Calculated properties

cubic W3Ti in Fm-3m, (110) surface, 11.1 Å film / mBEEF / work function Φ: 4.7 eV
ScNiGa2 in Cmcm, (010) surface, 14.2 Å film / r2SCAN meta-GGA / work function Φ: 3.4 eV
NbRh, (001) film, about 11 Å thick, with V for the outermost Nb / BLYP / work function Φ: 4.1 eV
tetragonal CuPt2Ti in P4/mmm, (110) surface, 11.4 Å film / DFT (PBEsol) / work function Φ: 4.9 eV
CoRh2Se6, (100) slab, about 9 Å thick (on the ordered crystal's own axes) / HSE06 hybrid DFT / work function Φ: 5.2 eV
monoclinic Mo8WTa2 in C2/m, (100) surface, 15.5 Å film / HSE06 hybrid DFT / work function Φ: 4.0 eV
half-Heusler CoNbGe, (110) surface, 6.0 Å film / DFT (PBEsol) / work function Φ: 4.3 eV
Ta5RhPt4 in P4/mmm, (101) surface, 11.1 Å film / EV93 / work function Φ: 4.0 eV
CaRhN in P4/mmm, (110) surface, 7.5 Å film / BLYP / work function Φ: 3.0 eV
InNi2Mg, (10-10) slab, about 11 Å thick (on the ordered crystal's own axes), with Tl for the outermost In / r2SCAN meta-GGA / work function Φ: 4.5 eV
cubic Mn2NbZr in Fm-3m, (110) surface, 4.4 Å film / HSE06 hybrid DFT / work function Φ: 4.0 eV
Fe2PtPd in P4/mmm, (110) surface, 3.8 Å film / DFT (PBEsol) / work function Φ: 5.0 eV
hexagonal Ti2MgC in P6_3/mmc, (11-20) surface, 7.7 Å film / DFT (PBEsol) / work function Φ: 3.5 eV
rhombohedral Ir in R-3m, (10-11) surface, 11.7 Å film / DFT (PBEsol) / work function Φ: 5.6 eV; vs experimental value: Ir (Fm-3m): work function 5.27 eV (thermionic)
tetragonal SnPtRuSc in I-4m2, (100) surface, 6.4 Å film / HSE06 hybrid DFT / work function Φ: 4.0 eV
V in Fd-3m, (001) surface, 8.0 Å film / vdW-DF / work function Φ: 3.1 eV; vs experimental value: V (Im-3m): work function 4.4 eV